Calculated properties

ZB AsGa, Ga–As defect pair (GaAs–AsGa), charge -1, spin 1/2, about C3v symmetry, nucleus: Ga with 4 As at 2.44 to 2.46 Å, 2.46 Å from the atom with the most spin, mean of 6 alike
functional: DD-PBE0 on HSE06 geometries
remark: this charge is never the stable one; rough, as it's sensitive to the k-mesh; the isotropic part lacks core polarization
isotropic ⁶⁹Ga hyperfine coupling a: 43.1 MHz
axial ⁶⁹Ga hyperfine coupling b (A∥ = a + 2b): 2.56 MHz

gas-phase ligand exchange CpRh(COD) + PH₃ → Rh(PH₂)(COD) + CpH, cod: 1,5-cyclooctadiene
functional: ωB97X-D3(BJ)
activation entropy at 298 K and 1 bar (from separated reactants, singlet path): -160.3 J/(mol K)
zero-point contribution to the activation enthalpy (from separated reactants, singlet path): -0.9 kJ/mol

the sublimation 1/3 Ag3(C5BrF6N2)3(s) → AgBrC5F6N2(g) (C5BrF6N2 has SMILES FC(F)(F)c1n[n-]c(C(F)(F)F)c1Br), molecular crystal, space group Pbca, 8 formula units per primitive cell
functional: r2SCAN-D4//rev-vdW-DF2
remark: the same calculation in rev-vdW-DF2 missed its lab check on differences between like compounds
static sublimation energy (no vibrations): 268.8 kJ/mol
sublimation enthalpy at 298 K (estimated as the static energy minus 2RT): 263.9 kJ/mol

the gas-phase dissociation SnCl3(O2CH) → SnCl3 + O2CH
functional: CCSD(T)//ωB97X-D3(BJ)
remark: not checked against measurements
bond dissociation energy at 0 K: 3.84 eV

reaction of SiCl(CH₃)₃ with HBr to form SiBr(CH₃)₃ and HCl in the gas phase
functional: PBE0-D3(BJ)//ωB97X-D3(BJ)
reaction enthalpy at 298 K: 2.1 kJ/mol

amorphous SiO2 with 4.1 OH per nm², band of the antisymmetric deformation of CH3 bonded to C (mixed with the scissor of CH2 bonded to C and N; 3 modes per cell) at the reacting site after the step (O)2Hf(NEtMe)2* + H2O → (O)2Hf(NEtMe)(OH)* + HNEtMe (earlier: Hf(NEtMe)4 binds at O-H and loses NEtMe as HNEtMe, then the grafted group loses NEtMe as HNEtMe to another O-H), 1.5 nm² cell
functional: rev-vdW-DF2
remark: such values missed their lab check in r2SCAN+rVV10; one small patch, and a learned potential made the glass; the product may have lower forms
harmonic wavenumber (intensity-weighted mean): 1438 cm-1

Ge(110), with one H on each top Ge atom, after adsorbing 8.8 H per nm², reaction 1/2 H2(g) → H(surface), 1.36 nm² cell
functional: RPBE//r2SCAN+rVV10
remark: r2SCAN+rVV10 missed its lab check on metals; a rebuilt layer, which a real surface needn't reach
mean reaction energy (from zero up to this coverage): 0.24 eV

hydroxyl-covered anatase TiO₂(001) with a terminal OH density of 4.7 × 10¹⁴ cm⁻², surface Ti atom (bonded to 4 O, and to O of the adsorbate; 1.6 Å below the adsorbate-free surface's top heavy atom) beside the adsorbed product of the step OH* + HCOOH → O2CH* + H2O, adsorption density 0.78 nm⁻²
functional: PBEsol ΔSCF on r2SCAN+rVV10 geometries
remark: the real surface's full reconstruction is left out; the product may have lower forms; less sure for a transition metal in a compound
core-level Ti 2p3/2 binding-energy shift (relative to the substrate's own line): -0.33 eV

the reaction HfCpCl3* + SiI3* → HfCpCl2* + SiClI3* on Si-terminated HfSi(210) (axes b < c < a)
functional: r2SCAN+rVV10//rev-vdW-DF2
remark: this method puts whole depositions too far uphill; an adsorbate has partly split; a pose with a barely broken bond is lower
reaction energy (each species adsorbed separately): 0.40 eV

bare (10-10) facet of hexagonal wurtzite ZnO, C atom (in C2H3O2; bonded to 3 H and C) of reacted acetic acid (split into C2H3O2 (on Zn) and H (on O)), adsorption density 0.75 nm⁻²
functional: r2SCAN on r2SCAN+rVV10 geometries
remark: other products may be lower
Bader charge of C (ground state): 0.09 e
Bader charge of C (with the core hole, counting its charge): -1.12 e
adsorbate's gain of Bader electrons with the core hole (which overstates the charge transfer): 0.15

reactant complex of the gas-phase abstraction NbH3Cp2 + CH3 → NbH2Cp2 + CH4, doublet state
functional: ωB97X-D3(BJ)
entropy at 298 K and 1 bar relative to the separated reactants: -91.5 J/(mol K)
total Hirshfeld charge on the first reactant's atoms: -0.01 e
net spin population on the first reactant's atoms: 0.03

α-AlF₃(01-12) at its fivefold-coordinated site, ligand transfer F* + SiHCl(CH3)2 → Cl* + SiHF(CH3)2, which hands Cl to a top Al atom (originally bonded to 5 F), periodic surface cell, 1.92 nm² in area
functional: rev-vdW-DF2//r2SCAN+rVV10
remark: not checked against measurements; the ligand ends on another atom
reaction energy (from the most strongly bound state found to the separated products): 1.47 eV

polar orthorhombic (Pca21) Hf₀.₅Zr₀.₅O₂ with Sr on 3.12% of the cation sites and compensating vacancies on 1.56% of the O sites, (001) film, +2% biaxial strain, Zr₁₆Hf₁₅SrO₆₃ SQS cell, homogeneous polarization switching via Pbcm with O crossing the cation planes
functional: PBEsol
remark: not checked against measurements
switching barrier: 152.1 meV per formula unit
energy of the reversed state relative to the start, with the dopants left in place: 0.7 meV per formula unit
spontaneous polarization (half the charge switched along c): 67.9 μC/cm²

m-O₂Zr, Al–Al defect pair (AlZr–AlZr), charge -2, atom: O with 1 Al at 1.92 Å and 2 Zr at 2.13 to 2.16 Å, 1.9 Å from the defect
functional: HSE06 ΔSCF on r2SCAN geometries
remark: such values missed their lab check
core-level O 1s binding-energy shift (relative to the same site in the perfect crystal): -0.97 eV
core-level O 1s binding-energy shift (relative to the mean over O's sites in the perfect crystal): -0.72 eV

S-substituted 3C-SiC (F-43m) at a doping level of 1.5×10²¹ atoms/cm³ (3.12% of C lattice positions), periodically repeated neutral dopants, lattice constants fixed at the undoped r2SCAN values, no SOC
functional: LAK on r2SCAN geometries
remark: not checked against measurements; the mass is rough, as the band is strongly mixed
band velocity relative to the undoped band's (corrected for the array's band folding, at the Fermi surface): 1.01

amorphous HfOF2, reaction Hf* + 4 F* + HCOOH(g) → Hf vacancy + HfF3(HCOO)(g) + HF(g) at a top Hf atom (originally bonded to 6 F), 1.39 nm² cell
functional: HSE06-D3(BJ)//r2SCAN+rVV10
remark: r2SCAN+rVV10 missed its lab check on which materials etch; one site of one small amorphous model
overall reaction energy per atom removed: 2.74 eV

non-crystalline Ga-Zn oxide of metal composition Ga:Zn = 1:2, Zn atom (with a share of the trapped electrons; neighbours O at 2.08 and 2.21 Å; H at 1.69 Å; nearest metal Ga at 2.52 Å; 1.36 Å from the defect) at an O vacancy holding one H (charge -1; as H on metal; the missing O was bonded to 1 Ga and 2 Zn; nearest metals Zn at 1.4 Å, Ga at 1.6 Å, Zn at 2.3 Å, Zn at 3.2 Å and Zn at 3.3 Å)
functional: HSE06 ΔSCF on r2SCAN geometries
remark: not checked against measurements; a learned potential made the glass; metals trap two of the electrons, and in HSE06 such forms are almost never as stable as charge +1; without the cell's charged background, about 0.2 eV higher per unit of positive charge
core-level Zn 2p binding-energy shift (relative to its element's mean in the defect-free film): 0.20 eV

AlN(10-10) with all Al on-top sites singly occupied by NH₂ and all N on-top sites by H, band of the antisymmetric N-H stretch of NH2 bonded to Hf (2 modes per cell) at the reacting site before the step N-H* + N-Hf(NH2)3* → (N)2Hf(NH2)2* + NH3 (earlier: HfCl4 binds at N-H and loses Cl as HCl, then NH3 replaces the grafted group's Cl with NH2, releasing HCl (three times)), computational cell 0.9 nm² in area
functional: PBEsol
remark: another conformer than in r2SCAN+rVV10
harmonic wavenumber (intensity-weighted mean): 3502 cm-1

corundum (Al₂O₃), F–C defect pair (FO–CAl), charge +1, spin 1/2, about C1 symmetry, nucleus: F with 3 Al at 1.85 to 2.11 Å, part of the defect, 2.97 Å from the atom with the most spin
functional: DD-PBE0 on HSE06 geometries
isotropic ¹⁹F hyperfine coupling a: 10.0 MHz
axial ¹⁹F hyperfine coupling b (A∥ = a + 2b): 2.10 MHz
net spin on the atom (in its Voronoi cell): 0.001 electrons

a-InGaZnO₄ with 6.9 surface OH sites per nm², band of the antisymmetric C-H stretch of CH3 bonded to Si (the higher in wavenumber of 2 such; 3 modes per cell) at the reacting site after the step O-H* + O-SiMe2(NMe2)* → (O)2SiMe2* + HNMe2 (earlier: SiMe2(NMe2)2 binds at O-H and loses NMe2 as HNMe2), computational cell 1.2 nm² in area
functional: rev-vdW-DF2
remark: such values missed their lab check in r2SCAN+rVV10; one small patch, and a learned potential made the glass; the product may have lower forms
harmonic wavenumber (intensity-weighted mean): 3014 cm-1

adsorbate-free Ru (0001) facet, surface Ru atom (bonded to 9 Ru, and to 2 C of the adsorbate; level with the adsorbate-free surface's top heavy atom; one of 3 alike) beside intact adsorbed NiCp2, adsorption density 0.99 nm⁻²
functional: RPBE ΔSCF on r2SCAN+rVV10 geometries
remark: its lab check passed, but had no case like this; partly dissociated, with a bond stretched by over 18%
core-level Ru 3d5/2 binding energy (from the Fermi level, calibrated to one measured line): 279.72 eV
core-level Ru 3d5/2 binding-energy shift (relative to the substrate's own line): -0.28 eV

anatase-phase TiO₂/SnO₂ superlattice with (001) interfaces, alternating 5 and 1 cation layers, stress-free, space group I-4m2, axes of the ideal anatase cell with a ≤ b
functional: PBEsol
remark: not checked against measurements
lattice constant a: 3.794 Å
lattice constant b: 3.794 Å
lattice constant c: 9.793 Å
volume per formula unit: 35.24 Å³

β-Ga₂O₃ (space group C2/m, #12), Ti–Li defect pair (TiGa–LiGa), charge +1, spin 1, on the Ga site with 4 O at a mean 1.84 Å and the Ga site with 6 O at a mean 2.00 Å, about C1 symmetry, nucleus: O with 2 Ga at 1.89 to 2.01 Å and 1 Li at 1.95 Å, 3.06 Å from the atom with the most spin
functional: HSE06
isotropic ¹⁷O hyperfine coupling a: -31.3 MHz
axial ¹⁷O hyperfine coupling b (A∥ = a + 2b): -61.3 MHz
quadrupole coupling eQVzz/h of ¹⁷O: -11.9 MHz
field-gradient asymmetry η: 0.53
net spin on the atom (in its Voronoi cell): 0.800 electrons
net s spin on the atom (in its PAW sphere): 0.013 electrons

NiSi (space group Pnma, #62), (100)-oriented surface, MnP prototype, axis order b < a < c, 15.3-Å slab, 1×1 relaxation cell, cleavage between planes spaced 0.73 Å, Si termination on both surfaces, Si at a depth of 1.65 Å below the outermost atom
functional: r2SCAN
remark: may depend on the slab's thickness
outward displacement from the bulk site: 0.09 Å
lateral displacement from the bulk site: 0.01 Å
Bader charge: 0.65 e
shortest Si-Ni distance: 2.215 Å

o-HfO₂ (space group Pca2₁, #29), Y–Sr defect pair (YHf–SrHf), charge 0, spin 1/2, about C1 symmetry, nucleus: Hf with 7 O at 2.06 to 2.20 Å, 2.12 Å from the atom with the most spin
functional: HSE06
remark: a lower, rearranged state exists; the electron may be partly the host's own; the isotropic part lacks core polarization
principal ¹⁷⁷Hf hyperfine value (smallest in size): -20.3 MHz
principal ¹⁷⁷Hf hyperfine value (middle in size): -21.6 MHz
principal ¹⁷⁷Hf hyperfine value (largest in size): -22.6 MHz

adsorbate-free Co (0001) facet, B atom (bonded to 3 Cl, and to 3 Co of the surface) of intact adsorbed BCl3, adsorption density 1.19 nm⁻²
functional: r2SCAN+rVV10
remark: at best metastable, as a reacted form is lower
bond length B-Cl: 1.90 Å
shortest bond length B-Co (to the surface): 2.20 Å
longest bond length B-Co (to the surface): 2.23 Å
height above the adsorbate-free surface's top heavy atom: 1.8 Å

reaction chd* → cyclo[CH2CHCHCHCHCH]* + H* on Si/Ti-terminated Ti5Si3(0001), chd: 1,3-cyclohexadiene
functional: harmonic transition-state theory on optB88-vdW//rev-vdW-DF2
remark: the same calculation in rev-vdW-DF2 missed its lab check on barriers; the program warned about an electronic state
log10 of the forward rate constant in s⁻¹ (200 °C): 6.9
log10 of the forward rate constant in s⁻¹ (300 °C): 8.1
log10 of the forward rate constant in s⁻¹ (400 °C): 9.0
log10 of the backward rate constant in s⁻¹ (300 °C, per site at unit coverages): -1.3
log10 of the reaction probability per collision from the gas (300 °C): 0.0

splitting of SiH₃OC(CH₃)(CHC(CH₃)(O))* on Pt(111) into co-product adsorbates acetylacetonate (acac*) and SiH₃*, acac: acetylacetonate
functional: harmonic transition-state theory on r2SCAN+rVV10//rev-vdW-DF2
remark: the same calculation in rev-vdW-DF2 missed its lab check on barriers; a lower, chelated state may have been missed; the path may rise further; it probably has a faster way to split; only an estimate, as no saddle converged; further bonds break past the saddle
log10 of the forward rate constant in s⁻¹ (200 °C): 11.9
log10 of the forward rate constant in s⁻¹ (300 °C): 12.0
log10 of the forward rate constant in s⁻¹ (400 °C): 12.1

tetragonal (P42/nmc) ZrO2 with C on 1.56% of the anion sites and compensating vacancies on 1.56% of the O sites, stress-free, Zr32CO62 cell
functional: PBEsol
remark: the same calculation in r2SCAN+rVV10 missed its lab check
mean static permittivity (at fixed strain): 48.1
lowest principal static permittivity (at fixed strain): 20.8
middle principal static permittivity (at fixed strain): 60.8
highest principal static permittivity (at fixed strain): 62.7

the aqueous equilibrium [TeO(OH)2(H2O)] + H3PO4 ⇌ [Te(H2PO4)(OH)3] + H2O, ligand, in any protonation state: phosphate
functional: DLPNO-CCSD(T)/CBS//B3LYP-D4 plus ωB97M-V/SMD solvation with no outer waters
remark: not checked against measurements, and ωB97M-V/SMD's mean absolute error on binding constants is 9.3 log units
log10 of the equilibrium constant at 25 °C: 2.8

single N adatom on clean InAs(110)
functional: r2SCAN+rVV10
remark: the adatom is metastable, as it's lower once it enters or rearranges the surface
distance to the nearest As atom (at its lowest site): 1.78 Å
height above the clean surface's outermost atom (at its lowest site): 0.54 Å
Bader charge (at its lowest site): -1.12 e
magnitude of its Hirshfeld spin moment (at its lowest site): 0.59 μB

single Al atom adsorbed at a close-packed step of Ir(100)
functional: RPBE
energy at the step's foot relative to the terrace: -0.194 eV